1. ordered Ge0.5Si3.5C in Imm2, #44: PET-OMat-S (machine-learned potential) Debye temperature from elastic constants 626.8 K
2. CsKSn2As2 in P3m1, #156: PBEsol Debye temperature from elastic constants 191.6 K
3. B3Al3As2Sb4 in P3m1: PBEsol Debye temperature from elastic constants 285.8 K
4. SrPdNiAl5 in Imm2, #44: HSE06 Debye temperature from elastic constants 434.9 K
5. GeSi5 in R32: PBEsol Debye temperature from elastic constants 545.0 K
6. TaNiGe in P-62m, #189: SevenNet-0 (machine-learned potential) Debye temperature from elastic constants 265.1 K
7. TaCu5 in P-62m, #189: MACE-MPA-0 (machine-learned potential) Debye temperature from elastic constants 326.6 K
8. SnGe2 in C2221, #20: GFN1-xTB (tight binding) (remark: doubtful: it relaxed to a cell whose proportions differ from the given one's by over 8%) Debye temperature from elastic constants 230.5 K